Computed values

Formula; Space group; System; Method; Result
VGaAl2; I4/mmm; (114) surface; r2SCAN+rVV10; surface energy 1.27 J/m2
monoclinic GaMn2Ni3; C2/m; -; r2SCAN meta-GGA; bulk modulus 160 GPa
tetragonal BeCd3S4 (102); I-42m; -; r2SCAN meta-GGA; ionization potential 6.38 eV
hermannroseite (CaCuHO5P); -; (201)-oriented surface; r2SCAN meta-GGA; surface energy 0.69 J/m2
tetragonal Ge7Mo2Ni16Ta4 (001); I4/mmm; NM calculation; r2SCAN meta-GGA; work function 4.90 eV
tetragonal Al6CaLi2N8Sr; P42/m; -; r2SCAN meta-GGA; "density 3.41 g/cm³; energy above competing phases 2 meV/atom; cohesive energy 5.10 eV/atom"
YHf2; P6/mmm; (10-11) surface; r2SCAN meta-GGA; adsorption energy of whole CH4 in r2SCAN -0.17 eV
double perovskite NbO6Sr2Y (010); -; -; r2SCAN meta-GGA; surface energy 1.20 J/m2
triclinic Ga4Hg4InKS6Se6; P1; -; DD-r2SCANH with spin-orbit coupling; excess of the least direct gap over the band gap by DD-r2SCANH 0.00 eV
triclinic Cl5La5O12SrW2 (100); P-1; -; r2SCAN+rVV10; ionization potential 6.84 eV
hexagonal Au4Bi2Sb3; P63/mmc; -; r2SCAN+D4; bulk modulus 79 GPa
rhombohedral InO2Rb; R-3m; -; HSE06 hybrid DFT; formation energy -1.51 eV/atom
trigonal AlAs4SiTe3 (0001); P-3; -; r2SCAN+rVV10; surface energy 0.12 J/m2
cubic AgGa3Te5; P213; -; r2SCAN+rVV10; volume 30.9 Å³/atom
tetragonal Ba2Co2Re2Si4Y (001); I-4m2; -; r2SCAN meta-GGA; surface energy 0.24 J/m2
hexagonal B2Rh6Sn5; P-62m; -; r2SCAN meta-GGA; "density 9.69 g/cm³; energy above competing phases -13 meV/atom; cohesive energy 5.15 eV/atom; states at Fermi level 0.25 per eV per atom"